First-principles data

Crystal & System & Theory & Remark & Result \\
\hline
Sn_Ga-H complex near the a-HfO2/a-InGaZnO4 interface & at a depth of 1.2 Å in amorphous InGaZnO4 from interface 1 & HISS & one site in one model; one charge is only metastable; the glass itself may hold the carrier; includes a wider rearrangement of the stack; an unsure charge correction; the same calculation in HSE06 missed its lab check & transition level above valence band of amorphous InGaZnO4 (+2/0) 3.88 eV \\
substitutional N on an O site near the amorphous SiO2/amorphous InGaZnO4 interface & at a depth of 6.3 Å in amorphous InGaZnO4 from interface 2 & TASK & one site in one model; includes a wider rearrangement of the stack; the same calculation in HSE06 missed its lab check & transition level above valence band of amorphous InGaZnO4 (+2/-1) 1.34 eV \\
V_O with added N near the a-Al2O3/a-InGaZnO4 interface & at a depth of 2.4 Å in amorphous InGaZnO4 from interface 1 & r2SCAN meta-GGA & one site in one model; the glass itself may hold the carrier; includes a wider rearrangement of the stack; the same calculation in HSE06 missed its lab check & transition level above valence band of amorphous InGaZnO4 (+5/-1) 1.20 eV \\